First-principles data

[r2SCAN on HSE06 geometries] β-gallium oxide (space group C2/m, #12), K substitutional on Ga (KGa), charge +2, spin 2, on the Ga site with 4 O at a mean 1.84 Å, about C1 symmetry, nucleus: O with 3 Ga at 1.86 to 2.01 Å, 5.29 Å from the atom with the most spin (remark: a lower, rearranged state exists; the ground state is unsure; in a test radical the isotropic part was over 25% off the all-electron value): ¹⁷O A_iso = -16.0 MHz, A_dip(¹⁷O) (A∥ = A_iso + 2A_dip) = -15.1 MHz
[PBEsol on HSE06 geometries] monoclinic hafnium oxide (space group P2₁/c, #14), Nb–Sr complex (NbHf–SrHf), charge -2, spin 1/2, about C1 symmetry, nucleus: O with 1 Hf at 1.98 Å, 1 Nb at 1.99 Å and 1 Sr at 2.43 Å, 1.99 Å from the atom with the most spin: ¹⁷O A_iso = 4.97 MHz, A_dip(¹⁷O) (A∥ = A_iso + 2A_dip) = -4.65 MHz, N↑ − N↓ in the atom's Voronoi cell = 0.046 electrons
[DD-PBE0 on HSE06 geometries] hexagonal lanthanum oxide, Sn substitutional on La (SnLa), charge -2, spin 1/2, about C1 symmetry, nucleus: O with 5 La at 2.40 to 2.83 Å, 3.41 Å from the atom with the most spin (remark: this charge is never the stable one): ¹⁷O A_iso = -8.19 MHz, A_dip(¹⁷O) (A∥ = A_iso + 2A_dip) = -2.16 MHz, e²qQ/h for ¹⁷O = 1.43 MHz, N↑ − N↓ in the atom's Voronoi cell = 0.021 electrons
[hybrid DFT (HSE06)] zircon-type hafnium silicate, La–La complex (LaHf–LaHf), charge -1, spin 1/2, about C2h symmetry, nucleus: O with 1 Si at 1.62 Å, 1 Hf at 2.11 Å and 1 La at 2.45 Å, 2.98 Å from the atom with the most spin, mean of 4 alike: ¹⁷O A_iso = -0.89 MHz, A_dip(¹⁷O) (A∥ = A_iso + 2A_dip) = -1.99 MHz, e²qQ/h for ¹⁷O = -3.79 MHz, asymmetry parameter of the electric-field-gradient (EFG) tensor = 0.05, N↑ − N↓ in the atom's Voronoi cell = 0.010 electrons, atomic p spin population ρ_p (PAW sphere) = 0.009 electrons
[hybrid DFT (HSE06)] monoclinic zirconia, Mg–Ti complex (MgZr–TiZr), charge -1, spin 1/2, about C1 symmetry, nucleus: O with 3 Zr at 2.06 to 2.22 Å, 2.62 Å from the atom with the most spin (remark: this charge is never the stable one): ¹⁷O A_iso = -15.2 MHz, A_dip(¹⁷O) (A∥ = A_iso + 2A_dip) = -11.5 MHz, N↑ − N↓ in the atom's Voronoi cell = 0.065 electrons, l = 0 projected spin population in the atom's PAW sphere = 0.002 electrons, atomic p spin population ρ_p (PAW sphere) = 0.059 electrons
[hybrid DFT (HSE06)] HZO (space group Pc, #7), Ti–H complex (Ti_Hf–Hᵢ), polar orthorhombic phase, Hf and Zr in alternate (001) planes, charge -3, spin 1, about C1 symmetry, nucleus: O with 1 Hf at 2.00 Å, 1 Zr at 2.08 Å and 1 Ti at 2.22 Å, 2.22 Å from the atom with the most spin: ¹⁷O A_iso = 1.51 MHz, A_dip(¹⁷O) (A∥ = A_iso + 2A_dip) = -0.65 MHz, e²qQ/h for ¹⁷O = 1.21 MHz, asymmetry parameter of the electric-field-gradient (EFG) tensor = 0.67, N↑ − N↓ in the atom's Voronoi cell = 0.034 electrons, atomic p spin population ρ_p (PAW sphere) = 0.001 electrons
[hybrid DFT (HSE06)] α-alumina, Rh substitutional on Al (RhAl), charge +2, spin 1, about C1 symmetry, nucleus: O with 4 Al at 1.85 to 2.02 Å, 3.48 Å from the atom with the most spin, mean of 2 alike: ¹⁷O A_iso = -1.86 MHz, A_dip(¹⁷O) (A∥ = A_iso + 2A_dip) = -1.99 MHz, e²qQ/h for ¹⁷O = 2.12 MHz, asymmetry parameter of the electric-field-gradient (EFG) tensor = 0.60, N↑ − N↓ in the atom's Voronoi cell = 0.019 electrons, l = 0 projected spin population in the atom's PAW sphere = 0.001 electrons
[PBEsol on HSE06 geometries] rutile TiO2 (space group P42/mnm), Al on Ti's site next to Ga on Ti's site, charge -1, spin 1/2, about C1 symmetry, nucleus: O with 1 Al at 1.96 Å, 1 Ga at 2.06 Å and 1 Ti at 2.19 Å, with the most spin (remark: this charge is never the stable one): ¹⁷O A_iso = -22.8 MHz, A_dip(¹⁷O) (A∥ = A_iso + 2A_dip) = -81.0 MHz, e²qQ/h for ¹⁷O = -6.60 MHz, N↑ − N↓ in the atom's Voronoi cell = 0.558 electrons